DFT results

Q: What does GW (G0W0@r²SCAN) give for In3Ga2As4Sb (Cm)?
A: The computed widest gap near the Fermi level is 0.411 eV and the computed gap between filled and empty levels is 0.411 eV.

Task: estimate the MS1 result for the (10-11) surface plane of YAgSSe (R-3m) (11.2 Å thick film) (remark: doubtful: it includes the strain energy of another functional's geometry).
Answer: surface energy 0.70 J/m²

Q: What does DFT (PBEsol) give for YZr5N6 (C2/m) (remark: without LO-TO splitting)?
A: The highest zone-center phonon frequency is 538 cm⁻¹.

Task: estimate the DFT (LDA) result for the (100) surface plane of Cs2SnCl4Br2 (I4/mmm) (3.8 Å thick film) (remark: doubtful: it includes the strain energy of another functional's geometry).
Answer: surface energy 0.18 J/m²

Task: estimate the PET-MAD-S 1.6 (machine-learned potential) result for Mg2Cd2HgTe5 (Imm2).
Answer: lowest optical phonon at the zone centre (negative if imaginary) 19.88 cm⁻¹

Task: estimate the r²SCAN+rVV10 result for a neutral Pb vacancy (site 4 of 5) in Pb5CdS3Se3 (Pmm2) (24-atom cell).
Answer: computed widest gap near the Fermi level 0.899 eV and computed gap between filled and empty levels 0.000 eV

Task: estimate the hybrid DFT (HSE06) result for the (010) surface plane of Sr5Si4 (C2/m) (9.6 Å thick film) (remark: doubtful: it includes the strain energy of another functional's geometry).
Answer: surface energy 0.86 J/m²

Task: estimate the MS-B86bl result for the (100) surface of PdPtGe (P4/nmm) (3.8 Å film) (remark: doubtful).
Answer: density of states within about 0.2 eV of the Fermi level 0.406 states/eV per atom

Task: estimate the DFT (r2SCAN) result for Cs2AuMnBr6 (I4/mmm).
Answer: net magnetic moment 0.40 μB per atom

Task: estimate the DFT (r2SCAN) result for a lithium atom occupying a nickel lattice site in CoNi2Ga6 (P-3m1) (substitution level 1/8).
Answer: lattice constant a 3.990 Å, lattice constant c 9.784 Å, mean distance from the doped site to its 8 nearest neighbours 2.590 Å and change in volume per atom 1.439 %

Q: What does DFT (PBEsol) give for the (100) surface plane of SrCuNiF6 (C2) (5.4 Å thick film)?
A: The ionization potential is 6.22 eV.

Task: estimate the DFT (PBEsol) result for the (100) surface of CaIr2SiGe (I4mm) (8.2 Å film).
Answer: density of states within about 0.2 eV of the Fermi level 0.412 states/eV per atom

Q: What does optB88-vdW give for the (010) surface plane of RhCu5Al6 (Cmmm) (18.9 Å thick film)?
A: The density of states within about 0.2 eV of the Fermi level is 0.242 states/eV per atom.

Q: What does HSE12s give for a (11-20) film of RbNaTlBi (about 11 Å thick (on the ordered crystal's own axes), with In for the outermost Na)?
A: The ionization potential is 3.62 eV.

Task: estimate the DFT (PBEsol) result for In substituting for V in VS (P-6m2) (1 in 18).
Answer: density of states within about 0.4 eV of the Fermi level 0.726 states/eV per atom

Q: What does DFT (r2SCAN) give for the neutral oxygen vacancy (6-fold site) in Ba2Sc2O5 (Ima2) (36-site supercell, all Δμ = 0 relative to the elemental phases)?
A: The formation energy is 6.68 eV.